Calculated properties

Within GGA-PBEsol, the band of the bend of OH bonded to Si (the higher in wavenumber of 2 such; one mode per cell) at the reacting site after the step O-H* + SiMe3(OEt) → O-SiMe2(OEt)* + CH4 on OH-terminated α-cristobalite SiO2(101) with 4.9 single Si-OH groups per nm² (lateral cell size 1.6 nm²) (remark: not checked against measurements; the product may have lower forms; rough, from few k-points) is found to have an infrared intensity (per cell, summed over both in-plane directions) of 86 km/mol.

Within GGA-PBEsol, the band of the antisymmetric C-H stretch of CH3 bonded to Si (5 modes per cell) at the reacting site after the step SiMe3Cl → SiMe3* + Cl* on bare (-111) surface of monoclinic HfO2 (lateral cell size 1.3 nm²) (remark: not checked against measurements; the product may have lower forms; rough, from few k-points) is found to have an infrared intensity (per cell, summed over both in-plane directions) of 23 km/mol.

Within rev-vdW-DF2, the band of the antisymmetric Si-C stretch of C bonded to four Si (mixed with the rock of SiH2 bonded to C and Cl; the higher in wavenumber of 2 such; one mode per cell) at the reacting site after the step SiH2Cl2(g) → SiH2Cl* + Cl* (at the two atoms of one dimer (bare Si and bare C)) on otherwise H-covered Si(001)-2×1 (2.4 nm² cell) (remark: not checked against measurements; the product may have lower forms) is found to have an infrared intensity (per cell, field normal to the surface) of 0.1 km/mol.

Within r2SCAN+rVV10, the band of the in-plane vibration of H bonded to three Ru (mixed with the up-and-down vibration of H bonded to three Ru; the highest in wavenumber of 3 such; one mode per cell) at the reacting site after the step SiH2Cl* → SiH2* + Cl* (earlier: SiH2Cl2 dissociates at its bond to Cl) on adsorbate-free Ru(0001) (lateral cell size 1.0 nm²) (remark: not checked against measurements; two H had left the Si atom beforehand, which the equation doesn't show; the product may have lower forms) is found to have an infrared intensity (per cell, field normal to the surface) of 0.2 km/mol.

Within r2SCAN+rVV10, the band of the bend of OH bonded to two Al and Hf (the higher in wavenumber of 2 such; 2 modes per cell) at the reacting site after the step O-H* + HfBr4 → O-HfBr3* + HBr on surface-hydroxylated α-Al2O3(0001) with bridge-bonded OH at an areal density of 15.3 nm⁻² (lateral cell size 1.4 nm²) (remark: not checked against measurements; the product may have lower forms) is found to have an infrared intensity (per cell, field normal to the surface) of 130 km/mol.

The band of the rock of CH3 bonded to C (mixed with the bend of CH bonded to two C and N; C-C stretch of CH3 bonded to C; the 2nd highest in wavenumber of 8 such; 4 modes per cell) at the reacting site after the step SiH3(NiPr2) → SiH3* + NiPr2* on bare Mo(110) (1.1 nm² cell) was studied in rev-vdW-DF2 (remark: not checked against measurements; the product may have lower forms), where its infrared intensity (per cell, field normal to the surface) equals 0.1 km/mol.

The band of the symmetric Si-C stretch of CH3 bonded to Si (one mode per cell) at the reacting site after the step N-H* + SiMe3(NMe2) → N-SiMe3* + HNMe2 on amorphous Si3N4 with surface NH2 (4.3 nm⁻²) and NH (4.3 nm⁻²) (lateral cell size 1.2 nm²) was studied in rev-vdW-DF2 (remark: not checked against measurements; one small patch, and a learned potential made the glass; the product may have lower forms; less sure, as it couples to atoms that were held), where its infrared intensity (per cell, field normal to the surface) equals 0.3 km/mol.

Within rev-vdW-DF2, the band of the wag of NH2 bonded to Ga (mixed with the rock of NH2 bonded to Ga; the higher in wavenumber of 2 such; one mode per cell) at the reacting site after the step N-H* + HfCl4 → N-HfCl3* + HCl on GaN(10-10) fully covered with Ga–NH2 and N–H groups (one adsorbate per top-layer Ga or N) (lateral cell size 1.0 nm²) (remark: not checked against measurements; the product may have lower forms) is found to have an infrared intensity (per cell, field normal to the surface) of 1.7 km/mol.

Within rev-vdW-DF2, the band of the antisymmetric C-H stretch of CH3 bonded to N (the lower in wavenumber of 2 such; 2 modes per cell) at the reacting site before the step O-H* + O-SiMe2(NMe2)* → (O)2SiMe2* + HNMe2 (earlier: SiMe2(NMe2)2 binds at O-H and loses NMe2 as HNMe2) on amorphous InGaZnO4 with 6.9 OH per nm² (1.2 nm² cell) (remark: not checked against measurements; one small patch, and a learned potential made the glass) is found to have an infrared intensity (per cell, field normal to the surface) of 14 km/mol.

The band of the rock of CH3 bonded to N (the higher in wavenumber of 2 such; one mode per cell) at the reacting site after the step SiMe3(NMe2) → SiMe3* + NMe2* on bare InP(110) (1.5 nm² cell) was studied in GGA-PBEsol (remark: not checked against measurements; the product may have lower forms; rough, from few k-points), where its infrared intensity (per cell, summed over both in-plane directions) equals 61 km/mol.

The band of the rock of CH3 bonded to N (the highest in wavenumber of 3 such; one mode per cell) at the reacting site after the step SiMe3(NMe2) → SiMe3* + NMe2* on W(110) bearing 0.5 ML O at threefold hollow sites in a (2×1) arrangement (lateral cell size 1.1 nm²) was studied in GGA-PBEsol (remark: not checked against measurements; the product may have lower forms), where its infrared intensity (per cell, field normal to the surface) equals 1.8 km/mol.

Within rev-vdW-DF2, the band of the Hf-N stretch of N bonded to two C and Hf (one mode per cell) at the reacting site after the step Hf(NEtMe)4 → Hf(NEtMe)3* + NEtMe* on clean Ge(100)-p(2×2) with buckled dimers (lateral cell size 1.3 nm²) (remark: not checked against measurements; the product may have lower forms) is found to have an infrared intensity (per cell, field normal to the surface) of 4.4 km/mol.

Within GGA-PBEsol, the band of the wag of CH2 bonded to C and S (mixed with the rock of CH3 bonded to C; one mode per cell) at the reacting site after the step EtSH → SEt* + H* (EtSH dissociates at a bond to H) on adsorbate-free Cu(111) (lateral cell size 0.9 nm²) (remark: not checked against measurements; the product may have lower forms) is found to have an infrared intensity (per cell, field normal to the surface) of 8.8 km/mol.

The band of the C-C stretch of CH bonded to two C and Ru (mixed with the bend of CH bonded to two C and Ru; the lower in wavenumber of 2 such; 5 modes per cell) at the reacting site after the step Ru(EtCp)2 → C14H17Ru* + H* (Ru(EtCp)2 dissociates at a C-H bond of an ethyl's CH3) on adsorbate-free Ir(111) (lateral cell size 1.0 nm²) was studied in rev-vdW-DF2 (remark: not checked against measurements; the product may have lower forms), where its infrared intensity (per cell, field normal to the surface) equals 0.9 km/mol.

The band of the skeletal bend at Mo bonded to Cl and three O (mixed with the skeletal bend at In bonded to six O; one mode per cell) at the reacting site after the step MoO2Cl2 → MoO2Cl* + Cl* on bare bixbyite In2O3(111) (1.8 nm² cell) was studied in GGA-PBEsol (remark: not checked against measurements; other bonds also changed, which the equation doesn't show; the product may have lower forms), where its infrared intensity (per cell, field normal to the surface) equals 0.1 km/mol.

The band of the bend of OH bonded to three La (the 3rd highest in wavenumber of 4 such; 3 modes per cell) at the reacting site after the step O-H* + O-HfCl3* → (O)2HfCl2* + HCl (earlier: HfCl4 binds at O-H and loses Cl as HCl) on hydroxylated hexagonal La2O3(0001), with 10.0 OH per nm² (1.2 nm² cell) was studied in r2SCAN+rVV10 (remark: not checked against measurements; one of several forms of this termination; the product may have lower forms; less sure, as it couples to atoms that were held), where its infrared intensity (per cell, field normal to the surface) equals 0.7 km/mol.

The band of the rock of SH2 bonded to Zn (mixed with the wag of SH2 bonded to Zn; the higher in wavenumber of 2 such; one mode per cell) at the reacting site after the step S-H* + HfCl4 → S-HfCl3* + HCl on zinc-blende ZnS(110) with 1 ML of H2S (one per surface Zn), one-third dissociated into SH and H (lateral cell size 1.2 nm²) was studied in GGA-PBEsol (remark: not checked against measurements; the product may have lower forms; rough, from few k-points), where its infrared intensity (per cell, summed over both in-plane directions) equals 8.5 km/mol.

The band of the bend of OH bonded to Si (the higher in wavenumber of 2 such; one mode per cell) at the reacting site before the step O-H* + HfCl4 → O-HfCl3* + HCl on OH/4H-SiC(0001) (1 ML, Si on-top sites) (lateral cell size 1.0 nm²) was studied in r2SCAN+rVV10 (remark: not checked against measurements; an idealized termination), where its infrared intensity (per cell, field normal to the surface) equals 370 km/mol.